| crystal | method | remark | segregation energy from the same defect in bulk WSi2 (negative if bound) [eV] |
|---|---|---|---|
| diffusion of the pair of substitutional B and a vacancy on Si sites along the (114)[1-10] symmetric tilt grain boundary in C11b WSi2 | DFT (r2SCAN) | not checked against measurements | -2.97 |